Computed values

transition-state theory on optB88-vdW//r2SCAN+rVV10 gives HfI4 adsorbed on AlN(0001) with every outermost Al atom capped, 75% by NH2 and 25% by NH3 (A = 1.00 nm², P = 10 Pa) (remark: not checked against measurements; the polar slab has an unscreened field) a log10(equilibrium coverage) of the molecularly adsorbed species at 250 °C, as a fraction of sites and with reactions neglected of -1.8.

LAK on r2SCAN geometries gives Si:Bi (Fd-3m, [Bi] = 2.3×10²⁰ cm⁻³, 0.463% of Si sites) (periodically repeated neutral dopants, lattice constants fixed at the undoped r2SCAN values, no SOC) (remark: not checked against measurements) an EV(doped) − EV(undoped) with the host cores aligned of -0.008 eV, a spectral weight PKm(k) of the valence band edge state of 100 %, a Bi character of the VBM of 0.8 %, a host-core-aligned shift of the conduction band minimum (CBM) with doping of -0.034 eV, a spectral weight retained by the conduction band edge of 96 % and a bismuth character of the conduction band edge of 2.7 %.

rev-vdW-DF2//r2SCAN+rVV10 gives the reaction MoOF4 → MoOF3* + F* on monoclinic ZrO2(-111), hydroxylated (4.5 bridging OH per nm²) (1.33 nm² supercell) (remark: r2SCAN+rVV10 missed its lab check on barriers; includes a rearrangement of the surface) an activation barrier relative to the adsorbed state of 1.26 eV.

rev-vdW-DF2 predicts that Ta(NH)Br2* on the N-terminated ε-TaN(10-11) surface has a shortest adsorbate-to-substrate Ta–N bond distance of 2.11 Å, a nearest-neighbor distance from adsorbate Ta to surface Ta of 2.75 Å, a shortest adsorbate-to-substrate Br–Ta bond distance of 2.71 Å, a shortest adsorbate-to-substrate N–Ta bond distance of 2.17 Å, a longest Ta–Br bond in the adsorbed species of 2.58 Å and a tantalum–nitrogen bond length in the adsorbate of 2.02 Å.

LDA gives wurtzite AlN with Er on 8.33% of the cation sites (stress-free, one quasi-random Al44Er4N48 cell) (remark: the same calculation in HSE06 missed its lab check; 4f levels left out) a computed bandgap energy (counting any defect levels) of 3.8 eV.

HSE06 gives a Si vacancy with added 2 H near the interface of HfO2/SiO2 on Si0.75Ge0.25(001) strained to Si (interface 1 (upper (001) face of Si0.75Ge0.25 under SiO2), 3.1 Å into Si0.75Ge0.25) (remark: one site in one model; shallow levels aren't counted) an equilibrium trap charge state with the Fermi level at Ev of Si0.75Ge0.25 of 0.00 e and a stable charge state at the CBM of Si0.75Ge0.25 of -1 e.

HSE06 gives a defect pair of substitutional As and substitutional C in Si (minimum-energy configuration at every charge state) (remark: the pair may not be bound) a thermodynamic transition level ε(0/-1) relative to the valence band maximum at a hydrostatic volumetric strain of -1.5% of 0.888 eV, a thermodynamic transition level ε(0/-1) relative to the valence band maximum at a hydrostatic volumetric strain of +1.5% of 0.895 eV, a (0/-1) transition level above the valence band maximum under -2% biaxial (001) in-plane strain, for the lowest-energy orientation of 0.776 eV, a (0/-1) transition level above the valence band maximum under +2% biaxial (001) in-plane strain, for the lowest-energy orientation of 0.717 eV, a thermodynamic transition level (0/-1) relative to the valence band maximum, uniaxial stress along [110] giving -1% strain, energetically preferred orientation of 0.797 eV and a thermodynamic transition level (0/-1) relative to the valence band maximum, uniaxial stress along [110] giving +1% strain, energetically preferred orientation of 0.833 eV.

r2SCAN+rVV10 predicts that BH3 on a β-Si3N4(0001) substrate with NH2 and NH areal densities of 6.0 and 6.0 nm⁻², respectively (molecularly adsorbed at 0.67 per nm²) (remark: not checked against measurements) has a binding energy relative to ½ B2H6 (negative = more stable than ½ B2H6) of -0.69 eV.

r2SCAN+rVV10 predicts that the reaction H2 → H* + H* on amorphous-like RuO2 layer on Ru(0001) with 3.8 surface OH per nm² (modelling Ru's native oxide) (1.57 nm² supercell) (remark: one patch of a glass that a learned potential made) has a product-state length of the newly formed H–O bond of 0.98 Å.

HSE06 on r2SCAN geometries predicts that an O atom (bonded to 2 In and 2 Ga at 1.92 to 2.44 Å) in non-crystalline In–Ga–Zn oxide with [In]:[Ga]:[Zn] = 2:1:2 (defect-free, melt-quenched sample 1) (remark: such values missed their lab check; a learned potential made the glass) has a ¹⁷O C_Q of 2.69 MHz.

HSE06 on r2SCAN geometries gives an O atom (bonded to 4 In; 2.56 Å from the defect) at an O vacancy (charge +2; the missing O was bonded to 4 In; nearest metals In at 2.3 Å, In at 2.5 Å, In at 2.5 Å, In at 2.6 Å and In at 3.1 Å) in amorphous-phase In2O3 (remark: such values missed their lab check; a learned potential made the glass) a ¹⁷O C_Q of 1.98 MHz.

DD-RSH-CAM gives Mo on Ce's site in ceria (CeO2) in Fm-3m (remark: a further charge may be stable) a maximum stable charge state, q_max of 2 e and a minimum stable charge state of 0.00 e.

rev-vdW-DF2//r2SCAN+rVV10 predicts that the reaction W(CO)6 → W(CO)5* + CO at a full inhibitor layer of aniline (bound by aniline + OH* → C6H6N* + H2O; 4.5 per nm²), less one molecule per cell, on a-Al2O3 with an OH site density of 7.2 sites/nm² (1.11 nm² supercell) (remark: not checked against measurements; one patch of a glass that a learned potential made; the slab has a lower form) has a reaction energy from the separated reactants to the adsorbed products of 2.35 eV and an energy of the separated products relative to the separated reactants of 2.43 eV.

transition-state theory on RPBE//r2SCAN+rVV10 predicts that the etch step *RuBr + *Br → RuBr2(g) (the Ru is an adatom, and takes Br from the terrace) on Ru(0001) + 1.0 Br nm⁻² (terrace) (1.01 nm² surface cell) (remark: not checked against measurements; a higher saddle may lie on the way; its electronic state is in doubt; the products lie above the transition state) has a log10 of the barrier-crossing rate constant in s⁻¹ at 25 °C of 9.5, a log10 of the barrier-crossing rate constant in s⁻¹ at 250 °C of 10.6 and a log10 of the barrier-crossing rate constant in s⁻¹ at 600 °C of 11.2.

HISS predicts that O_i in a-In-Ga-Zn-O (In:Ga:Zn = 5:1:3) (site forming a peroxide in charge state 0, one O bonded to Zn (1.97 Å) and In (2.35 Å), the other to two In (2.11 and 2.16 Å)) (remark: a learned potential made the glass; not checked against measurements, and a related check on crystals missed; a single hole may be bound too weakly; one site in one model) has a correlation energy U of -0.46 eV.

ωB97M-V/SMD//B3LYP-D4 predicts that the first intermediate in the aqueous cleavage of the Ti-N bond of Ti(OH)3-NH2 (a cluster model of the oxidised surface of a nitride of Ti) by H3PO4 (3 further explicit waters, etchant at 1 mol/L, a path on which the metal first binds the new group; at this point: with the bond whole and a new group other than water on the metal) has a Wiberg bond order between the central Ti and the leaving N of 0.38, an IAO net charge q(Ti) of the central atom of 1.43 e and an IAO charge on the leaving N of -0.79 e.

LAK on r2SCAN geometries gives an O atom (bonded to 3 In and 1 Ga; 3.88 Å from the defect) at interstitial H (charge +1; as a hydroxyl; nearest metals In at 2.4 Å, In at 2.6 Å, In at 2.7 Å, In at 2.7 Å and Ga at 2.9 Å) in In-Ga-O in the amorphous phase (In:Ga at. ratio 2:1) (remark: such values missed their lab check; a learned potential made the glass; the sign means little, as η is near 1) a ¹⁷O C_Q of -1.33 MHz.

r2SCAN+rVV10 predicts that one Co atom on unsupported monolayer h-BN with a hole formed by removing one N and its three neighbours, its 6 rim atoms replaced with O (adatom binding site, substrate supercell of 68 atoms) has an absolute HOMO level on the vacuum scale, atom side of -3.29 eV and a lowest unoccupied eigenvalue aligned to the electrostatic vacuum potential on the atom's side of -1.81 eV.

r2SCAN gives interstitial H at the coincidence interface of Pnma NiSi(010) with Ta-terminated WC-type TaN(0001) (one solute atom per 1.42 nm², matched at 5:19 surface cells, rotated by 7.4°, TaN strained by 3.5% and -3%) (remark: not checked against measurements; an idealized interface, with no sites tried inside the TaN; the host has moments that may be an artifact; the conductor would break within itself first) a free-surface segregation energy (interstitial, bulk NiSi reference, solute on the TaN fracture face, negative = binding) of -2.50 eV.

RPBE//rev-vdW-DF2 gives TiH(NH)F(ads) → TiH(NH)(ads) + F(ads) on TiN(100) with mixed N/Ti termination an energy barrier for the surface reaction from the adsorbed initial state of 1.80 eV.

PBE0-D3(BJ) gives the gas-phase reaction BiMe2(CF3) → BiMe2 + CF3 a r(Bi-C), leaving ligand, reactant geometry of 2.311 Å, a total Wiberg-Mayer bond order to the leaving ligand of 0.81, a relaxed force constant of the bond that breaks of 168 N/m, a Bader charge of the leaving ligand in the reactant of -0.45 e and an electronic dissociation energy to frozen fragments of 248 kJ mol⁻¹.

HSE06 predicts that Cr at the Ga position in β-Ga2O3 in C2/m, no. 12 (charge +2, spin 1/2, on the Ga site with 4 O at a mean 1.84 Å, about Cs symmetry, nucleus: Ga with 4 O at 1.82 to 1.92 Å, 3.06 Å from the atom with the most spin, mean of 2 alike) (remark: the isotropic part lacks core polarization) has an isotropic hf interaction constant a of ⁶⁹Ga of 37.8 MHz and an axial hyperfine coupling constant b of ⁶⁹Ga (with A∥ = a + 2b) of 3.27 MHz.

optB88-vdW//r2SCAN+rVV10 predicts that the reaction OH* + aniline → NHPh* + H2O on a-Ta2O5 with an OH site density of 4.7 sites/nm² (1.27 nm² supercell) (remark: r2SCAN+rVV10 missed its lab check on barriers; one patch of a glass that a learned potential made; the slab has a lower form) has an activation barrier relative to the adsorbed state of 1.40 eV and a ΔE‡ relative to the separated reactants of -0.18 eV.

r2SCAN+rVV10 predicts that Si-substituted rutile TiO2 (1 Si_Ti per 8-f.u. cell) ((001) film, -2% biaxial strain, space group C2/m, ideal rutile axes with a ≤ b) (remark: this method missed its lab check; r2SCAN+rVV10 missed a lab check of how strain shifts anatase's soft mode; undoped rutile TiO2 comes out much too soft) has an a-axis soft-mode frequency of 150 cm⁻¹, a soft-mode frequency along the b axis of 150 cm⁻¹, a soft-mode frequency ωs in the c direction of 127 cm⁻¹, a soft-mode share of the a-axis lattice permittivity of 0.33, a relative contribution of the soft mode to the lattice dielectric constant along b of 0.33 and a soft-mode fraction of the ionic dielectric constant along c of 0.16.